Calculated properties

LDA run on NbPtS2TeSe (space group P1), P1 order with 60% unlike pairs finished: electronic density of states near the Fermi level (within about 0.4 eV) = 0.494 states/eV per atom
GGA-PBEsol run on In4SnSe8 (space group R3m) finished: electronic density of states near the Fermi level (within about 0.4 eV) = 0.391 states/eV per atom
optPBE-vdW run on AuSnSb (space group P4_222) finished: electronic density of states near the Fermi level (within about 0.4 eV) = 0.435 states/eV per atom
GGA-PBEsol run on MnNi8Pt2Pd (space group Amm2) finished: electronic density of states near the Fermi level (within about 0.4 eV) = 1.388 states/eV per atom, spin polarization near the Fermi level = -35.57 %, highest spin moment of any atom = 3.275 Bohr magnetons
HSE06 run on ZrNb3Pt8 (space group Immm) finished: electronic density of states near the Fermi level (within about 0.4 eV) = 0.285 states/eV per atom
MS1 run on TaNbW2Co8 (space group P3m1) finished: electronic density of states near the Fermi level (within about 0.4 eV) = 1.293 states/eV per atom
MVS run on PdAg2Cu3Sn6 (space group P3m1) finished: electronic density of states near the Fermi level (within about 0.4 eV) = 0.329 states/eV per atom
GGA-PBEsol run on Zr3NbGa2C2 (space group P3m1) finished: electronic density of states near the Fermi level (within about 0.4 eV) = 0.374 states/eV per atom
HSE06 run on Re3P (space group I-4) finished: electronic density of states near the Fermi level (within about 0.4 eV) = 0.529 states/eV per atom
GGA-PBEsol run on TaTiPt10 (space group Pmmm), lattice parameters set to TaTiIr10 values finished: electronic density of states near the Fermi level (within about 0.4 eV) = 0.711 states/eV per atom
HSE06 run on ZrTi6Sn4 (space group R-3m), biaxially strained by +2% in the (0001) plane finished: electronic density of states near the Fermi level (within about 0.4 eV) = 0.686 states/eV per atom
r²SCAN+D3(BJ) run on TiVSn2S8 (space group P2/m), +2% biaxial strain in the (001) plane finished: electronic density of states near the Fermi level (within about 0.4 eV) = 0.280 states/eV per atom, spin polarization near the Fermi level = 58.69 %, highest spin moment of any atom = 1.146 Bohr magnetons, strain energy = 4.185 meV per atom, mean biaxial stress (tension positive) = 1.645 GPa
MN15-L run on Cu5Co7 (space group P3m1) finished: electronic density of states near the Fermi level (within about 0.4 eV) = 0.649 states/eV per atom, spin polarization near the Fermi level = -61.09 %, highest spin moment of any atom = 2.013 Bohr magnetons
r²SCAN+SOC run on HfRuGe (space group Pnma) finished: electronic density of states near the Fermi level (within about 0.4 eV) = 0.349 states/eV per atom
HSE06 run on Pt2NiAgCo8 (space group P2/m), ε_[010] = -1%, uniaxial finished: electronic density of states near the Fermi level (within about 0.4 eV) = 0.256 states/eV per atom, spin polarization near the Fermi level = -38.30 %, highest spin moment of any atom = 2.230 Bohr magnetons
vdW-DF-cx run on ordered Zr0.5Ti0.5AsSe (space group Imm2) finished: electronic density of states near the Fermi level (within about 0.4 eV) = 0.231 states/eV per atom